First-principles data

MgCd2Zn3Se6 in Pmm2; PET-OMAD-S+D3(BJ) (machine-learned potential); lowest zone-center optical phonon frequency (negative if imaginary) 29.82 cm^-1; isotropic average of the lattice thermal conductivity tensor at room temperature 4.128 W m-1 K-1; mean κ_lat of the monoisotopic crystal at room temperature 4.226 W m-1 K-1
BeZn3O4 in I-42m; HSE; lowest zone-center optical phonon frequency (negative if imaginary) 152.9 cm^-1